Calculations on half-Heusler MgAuSn [F-43m] with HSE06 yield an electronic density of states near the Fermi level (within about 0.2 eV) of 0.302 states/eV per atom and an avg. Fermi velocity vF of 11.59 10⁵ m/s.
Calculations on rhombohedral NaBiTi2O6 (BNT) [R3] (with the lattice vectors of NaBiHf2O6) with HSE06 yield an average nearest-neighbour interatomic distance of 1.946 Å and an average distance from the Ti site to its 6 nearest neighbors of 2.066 Å.